Ga4As3Bi (P-43m), +3% shear strain between [001] and [110] by GGA-PBEsol (remark: doubtful: the k-mesh, or the interpolation on it, may be too coarse) → min. Bi–1NN distance 2.635 Å, longest Bi–neighbour distance in the first coordination sphere 2.659 Å
ZrPd2Sb (P63/mmc), on the lattice of ZrNi2Sb by PET-OMat-S (machine-learned potential) → modulus of rigidity (Hill average) 64.28 GPa, Hill Young's modulus EH 179.9 GPa, second-order elastic constant C11 405.9 GPa, second-order elastic constant C12 331.9 GPa, second-order elastic constant C13 217.8 GPa, second-order elastic constant C33 372.2 GPa
NbSSe (R3m, No. 160) by optB88-vdW → D(E) averaged from about 0.2 eV below to about 0.2 eV above EF 0.997 states/eV per atom
Tl5MgAu6Ba2 (Pm, No. 6) by PET-MAD-S 1.6 (machine-learned potential) → average volume per atom 26 Å^3/atom
Au3NbSe3Te (R3m) by GGA-PBEsol → k at 193 nm 1.387
Ni3Cu3Co2 (Pm, No. 6) by rVV10 → net magnetic moment μ 0.6 μB per atom
CaCuAuSn2 (P1) by SevenNet-0 (machine-learned potential) → average volume per atom 23 Å^3/atom
Sc2NaSbO6 (R3, No. 146), lattice fixed to that of NaSc2BiO6 by DD-r2SCANH → calculated energy gap 5.8 eV